Calculated properties

Task: estimate the r²SCAN+rVV10 result for the (010) surface of MgPb3S3Se (Cm) (4.1 Å film).
Answer: surface energy 0.3 J/m²

Task: estimate the SevenNet-l3i5 (machine-learned potential) result for a Ti4Mo3(0001) slab (R-3m) (film thickness 12.8 Å).
Answer: surface energy 2.5 J/m²

Q: What does HSEsol give for a Pt2AgB(110) slab (P21/m) (film thickness 12.5 Å) (remark: doubtful: it includes the strain energy of another functional's geometry)?
A: The surface energy is 1.6 J/m².

Q: What does HISS give for a CaYSeS(11-20) slab (R3m) (film thickness 5.9 Å) (remark: doubtful: it includes the strain energy of another functional's geometry)?
A: The surface energy is 1.0 J/m².

Task: estimate the DFT-PBEsol result for the (010) surface of AgCu3Au4Sn4 (C2/m) (13.1 Å film).
Answer: surface energy 0.8 J/m²

Q: What does r²SCAN+rVV10 give for a Zr2CoNi(010) slab (P21/m) (film thickness 8.0 Å)?
A: The surface energy is 2.3 J/m².

Q: What does BEEF-vdW give for a MgGa5(110) slab (C2/m) (film thickness 11.0 Å) (remark: doubtful: it includes the strain energy of another functional's geometry)?
A: The surface energy is 0.5 J/m².

Q: What does HSEsol give for a LaZn2As2(11-20) slab (P-3m1) (film thickness 8.5 Å) (remark: doubtful: it includes the strain energy of another functional's geometry)?
A: The surface energy is 0.9 J/m².

Q: What does AM05 give for a Tl3SeF(010) slab (P21/m) (film thickness 8.5 Å) (remark: doubtful: it includes the strain energy of another functional's geometry)?
A: The surface energy is 0.1 J/m².

Q: What does PET-OMat-S (machine-learned potential) give for a VMo3(110) slab (Fm-3m) (film thickness 4.4 Å)?
A: The surface energy is 2.7 J/m².

Q: What does SCAN+rVV10 give for a Ba2In2O5(001) slab (C2/m) (film thickness 17.8 Å) (remark: doubtful: it includes the strain energy of another functional's geometry)?
A: The surface energy is 1.2 J/m².

Task: estimate the DFT-r2SCAN result for a Ta5Mo4Co(110) slab (P4/mmm) (film thickness 6.8 Å).
Answer: surface energy 2.8 J/m²